Calculated properties

compound, case, method, remark, result
"gallium zinc oxide (amorphous, 1 Ga per 5 Zn)", "Zn atom (bonded to 4 O; 3.91 Å from the defect) at an O vacancy (charge 0; the missing O was bonded to 1 Ga and 3 Zn; nearest metals Zn at 1.5 Å, Zn at 1.6 Å, Zn at 1.6 Å, Ga at 2.6 Å and Zn at 3.2 Å)", r2SCAN, such values missed their lab check; a learned potential made the glass, electric quadrupole interaction constant C_Q(⁶⁷Zn) -19.5 MHz; η (EFG) 0.23
orthorhombic lead zirconate, Ru_i defect, r2SCAN with HSE06 band edges, a lower state may be missing; such peaks were too low in GaN, emission peak energy for radiative hole capture in charge state +1 1.44 eV